r²SCAN gives tetragonal Rh5Ir2Pt (space group I4/mmm) a bulk modulus of 302 GPa.
r2SCAN+rVV10 gives Cd3(C4O4)2(OH)2 (space group C2/m) a bulk modulus of 54 GPa.
r2SCAN+rVV10 gives monoclinic Cd2Zn2TeSe3 (space group C2) a bulk modulus of 57 GPa.
r2SCAN+rVV10 predicts that monoclinic Ba4PdI4 (space group C2/m) has a bulk modulus of 14 GPa.
r²SCAN predicts that rhombohedral Ag8SF6 (space group R-3) has a bulk modulus of 72 GPa.
r²SCAN gives CsCl-type LaIn (space group Pm-3m) a bulk modulus of 52 GPa.
r²SCAN predicts that hexagonal PrPt5 (space group P6/mmm) has a bulk modulus of 199 GPa.
r²SCAN predicts that orthorhombic Ir7Zn5B3 (space group Pmma) has a bulk modulus of 241 GPa.
r²SCAN gives tetragonal Ta4MoRh (space group P4/mmm) a bulk modulus of 235 GPa.
r²SCAN gives Ni2Si (space group Pnma) a bulk modulus of 215 GPa. In experiments on Ni2Si (Pnma), the bulk modulus is 147 GPa (Pbnm, third-order Birch-Murnaghan fit to 75 GPa, X-ray diffraction).
r²SCAN gives triclinic NaAgZr2F11 (space group P-1) a bulk modulus of 31 GPa.
r²SCAN predicts that orthorhombic Hf4Ga3Al (space group Pmm2) has a bulk modulus of 129 GPa.
r²SCAN predicts that tetragonal W5MoCr4 (space group P4/mmm) has a bulk modulus of 291 GPa.
r2SCAN+rVV10 gives Zr3TaS8 (space group R-3m) a bulk modulus of 40 GPa.
r²SCAN gives NiSbSe (space group P213) a bulk modulus of 95 GPa.
r²SCAN gives tetragonal MgZr6In (space group P4/mmm) a bulk modulus of 90 GPa.